First-principles data

According to HSEsol, parawollastonite-type CdSiO3 (-1% [010] uniaxial strain) has an electron band mass of 0.38 m0.
According to GGA-PBEsol, Sr2CaHf3O9 [Pm] has an electron band mass of 0.70 m0.
According to HSE06, LiMnBi [P4/nmm] has an electron band mass of 0.41 m0.
At the r²SCAN level, In2AlN3 [P3m1] shows an electron band mass of 0.12 m0.
At the r2SCAN+D3(BJ) level, C8H6N2O2S4 [P-1] (at 1 gigapascals) (remark: doubtful: the cell isn't fully relaxed) shows an electron band mass of 0.85 m0.
According to TASK, face-centered cubic Ar (at 8 gigapascals) has an electron band mass of 0.60 m0. In experiments on Ar (solid, Fm-3m) at ambient pressure, the electron mass is 0.5 m_e (from Wannier series of Xe impurity, impurity exciton spectra).
At the GGA-PBEsol level, InAl5NAs5 [Pmm2] shows an electron band mass of 0.14 m0.
According to r²SCAN, ordered Hg0.2Zn0.8Te [R3m] (+2% [0001] uniaxial strain) has an electron band mass of 0.08 m0.
At the rVV10 level, C2N2S2Se [Pnma] (at 1 GPa) shows an electron band mass of 0.72 m0.
According to r2SCAN+D3(BJ)+SOC, C28H10F8Se4 [P21/c] (remark: doubtful) has an electron band mass of 4.52 m0.
At the rev-vdW-DF2 level, La4SiGeBr4 [P2/m] (strained +3.6% in shear between [100] and [010]) (remark: doubtful: the gap is so narrow that the bands may be inverted) shows an electron band mass of 0.26 m0.
At the GGA-PBEsol level, ZnGa2SnO6 [R3] (+1% [11-20] uniaxial strain) shows an electron band mass of 0.20 m0.
According to mBJ, ordered ZnS0.6Se0.4 [R3m] has an electron band mass of 0.24 m0.
According to HSE06, GdAgOTe [P4/nmm] has an electron band mass of 0.22 m0.
At the HSE06+D3(BJ) level, C4H6O2 [Fdd2] shows an electron band mass of 1.61 m0.
According to r²SCAN, BaSrGeS4 [P21/m] (remark: doubtful) has an electron band mass of 0.83 m0.
According to r2SCAN+D3(BJ), HfTe2I2 [P-1] (remark: doubtful) has an electron band mass of 1.02 m0.
At the HSE06 level, Cs4Au2BiP [Amm2] shows an electron band mass of 0.27 m0.
According to HSE06+D3, Ga5Al3TeSe7 [P3m1] has an electron band mass of 0.56 m0.
According to GGA-PBEsol, AgNaIn2Te4 [I-42m] (remark: doubtful: the gap is so narrow that the bands may be inverted) has an electron band mass of 0.05 m0.
According to r2SCAN+D3(BJ), Hf2Te3OCl4 [Cm] has an electron band mass of 0.95 m0.
According to r²SCAN, Al5N3As2 [C2] has an electron band mass of 0.30 m0.
According to GAM, C12H8O2S [C2/c] (at 0.5 GPa) has an electron band mass of 3.75 m0.
According to r²SCAN, Mg2Zn3S2Te3 [R3m] (uniaxial [1-100] strain of -3%, laterally clamped) has an electron band mass of 0.23 m0.